We ran DFT (LDA) on HfVO₄ [P4/mmm] and found that its net spin moment is 0.17 μB per atom.